Compound  Space group  System  Theory  Average volume per atom [Å3/atom]
SnAlF$_5$  Immm, No. 71  -  GGA-PBEsol  15
In$_5$N$_4$P  R3m, No. 160  uniaxially strained by -1% along [11$\bar{2}$0]  r2SCAN meta-GGA  17
Ti$_3$CoPt$_2$Si$_3$  P3m1, No. 156  +1% (0001) biaxial strain  GGA-PBEsol  16
Ge3Si2C  Cm  at 3 GPa  GGA-PBEsol  17